{"formula": "MgMn2As2", "sg": "Cm", "xc": "DFT-r2SCAN", "net spin moment [μ_B/atom]": 0.00}
{"formula": "BaNbS3", "sg": "P63/mmc, no. 194", "xc": "DFT-r2SCAN", "net spin moment [μ_B/atom]": 0.00}
{"formula": "F3Mo7Rb3S14", "sg": "P-1, no. 2", "xc": "DFT-r2SCAN", "net spin moment [μ_B/atom]": 0.00}
{"formula": "CsF6MnV", "sg": "Imma, no. 74", "xc": "DFT-r2SCAN", "net spin moment [μ_B/atom]": 0.00}
{"formula": "Ir2NiTa", "sg": "Pmma, no. 51", "xc": "DFT-r2SCAN", "net spin moment [μ_B/atom]": 0.00}
{"formula": "LaTi(BO3)2", "sg": "R-3", "xc": "DFT-r2SCAN", "net spin moment [μ_B/atom]": 0.10}
{"formula": "Er2GeRh3", "sg": "R-3m, no. 166", "xc": "DFT-r2SCAN", "remark": "4f moments left out", "net spin moment [μ_B/atom]": 0.00}
{"formula": "CoLi2RhS4", "sg": "C2/c, no. 15", "xc": "DFT-r2SCAN", "net spin moment [μ_B/atom]": 0.00}
{"formula": "BBeLiO3", "sg": "P1, no. 1", "xc": "r2SCANh", "net spin moment [μ_B/atom]": 0.00}
{"formula": "Cs2Au2ZnAs2", "sg": "C2/m", "xc": "DFT-r2SCAN", "net spin moment [μ_B/atom]": 0.00}
{"formula": "Mn2O5Se", "sg": "P21/m, no. 11", "xc": "r2SCAN+U+rVV10", "net spin moment [μ_B/atom]": 0.00}
{"formula": "Li3LuO3", "sg": "R-3", "xc": "HSEsol", "net spin moment [μ_B/atom]": 0.00}